interfacial Cl in the Mo(110)/N-TiN(111) coincidence interface (N-terminated TiN), optimal segregation site, A = 0.98 nm² per solute, coincidence lattice of 14:13 surface meshes, azimuthal rotation 0.8°, TiN strained by 0.2% and -2.7% by r²SCAN (remark: an idealized interface, with no sites tried inside the TiN) => nearest Mo neighbor distance of the Cl solute 2.36 Å, nearest N neighbor distance of the Cl solute 2.62 Å, Bader charge on the Cl solute atom -0.73 e, atomic volume of the Cl solute (Voronoi) 14.8 Å^3